Calculated properties

Within DFT-r2SCAN, Hf substituting for Sc in B2 ScAl (Pm-3m) (1 in 16) is found to have an electronic density of states near the Fermi level (within about 0.4 eV) of 0.471 states/eV per atom.
Within DFT-PBE, V substituting for Ti in C54 TiSi2 (Fddd) (12.5% V) is found to have an electronic density of states near the Fermi level (within about 0.4 eV) of 0.340 states/eV per atom.
Within DFT-PBEsol, a Sc-for-Zr substitution (site 1 of 2) in Zr3Ag (P4/mmm, tetragonal) (16.7% Sc doping, -1% biaxial strain in the (001) plane) is found to have an electronic density of states near the Fermi level (within about 0.4 eV) of 1.302 states/eV per atom.
Within DFT (LDA), a N-for-B substitution (site 2 of 4) in WMoB4 (R3m, rhombohedral) (1 out of 16) is found to have an electronic density of states near the Fermi level (within about 0.4 eV) of 0.307 states/eV per atom.
A neutral Si-on-Ti antisite in TiTaSi4 (Amm2) (30-atom cell) was studied in DFT-r2SCAN, where its electronic density of states near the Fermi level (within about 0.4 eV) equals 0.334 states/eV per atom.
Within r2SCAN+rVV10, PtCoCu4Ni2 (P4/mmm) is found to have an electronic density of states near the Fermi level (within about 0.4 eV) of 0.772 states/eV per atom, a spin polarisation in the vicinity of the Fermi level of -40.76 % and a largest single-site spin moment (m_max) of 2.120 μB.
Within DFT-PBEsol, a La-for-Y substitution (10-fold site) in Y5Ir3 (P4/ncc, tetragonal) (1 out of 20) is found to have an electronic density of states near the Fermi level (within about 0.4 eV) of 0.678 states/eV per atom.
A neutral vacancy on the Co sublattice in ThCoSi3 (I4mm, tetragonal) (calculated in a cell of 25 atoms) was studied in DFT-PBEsol, where its electronic density of states near the Fermi level (within about 0.4 eV) equals 0.422 states/eV per atom.
Within DFT-PBE, a Si-for-P substitution in Ga4N3P (P3m1, trigonal) (1 out of 4) (remark: doubtful) is found to have an electronic density of states near the Fermi level (within about 0.4 eV) of 0.078 states/eV per atom.
A neutral C antisite on the Si site (next to 1 C) in Si2CGe (R3m, rhombohedral) (calculated in a cell of 28 atoms) was studied in DFT-PBEsol, where its electronic density of states near the Fermi level (within about 0.4 eV) equals 0.091 states/eV per atom.
Within DFT (LDA), VF3 (R-3c, rhombohedral) is found to have an electronic density of states near the Fermi level (within about 0.4 eV) of 0.667 states/eV per atom, a spin polarisation in the vicinity of the Fermi level of 99.97 % and a largest single-site spin moment (m_max) of 1.521 μB.
Within TPSS, HfSnS4 (P-421m, tetragonal) is found to have an electronic density of states near the Fermi level (within about 0.4 eV) of 0.165 states/eV per atom.
A neutral interstitial H atom in WGe2 (I4/mmm, tetragonal) (calculated in a cell of 27 atoms) was studied in DFT-PBEsol, where its electronic density of states near the Fermi level (within about 0.4 eV) equals 0.255 states/eV per atom.
A neutral O interstitial in Zr3CN (R32) (30-atom cell) was studied in DFT-PBEsol, where its electronic density of states near the Fermi level (within about 0.4 eV) equals 0.495 states/eV per atom.
Within DFT-PBEsol, a neutral In antisite on the Ga site in InGaNSb (R3m, rhombohedral) (calculated in a cell of 28 atoms) is found to have an electronic density of states near the Fermi level (within about 0.4 eV) of 0.246 states/eV per atom.
Within DFT (LDA), a neutral vacancy on the Zr sublattice in TiP-type ZrAs (calculated in a cell of 32 atoms) is found to have an electronic density of states near the Fermi level (within about 0.4 eV) of 0.409 states/eV per atom.